Computed values

Crystal & Case & Theory & Remark & Energy of the atom in the fourth layer between the dimer rows relative to the ninth layer [eV] & Segregation energy from layer 9 to layer 4 (beneath a dimer row), negative if favorable [eV] \\
\hline
clean Si(001)-(2×1) surface, εxx = εyy = −1.5% & neutral Ga atom on Si's site, cell cross-section 2.29 nm² parallel to the surface & rev-vdW-DF2//r2SCAN+rVV10 & r2SCAN+rVV10 missed its lab check; includes a rearrangement of the surface; may include the trapping of the dopant's carrier & -0.08 & -0.08 \\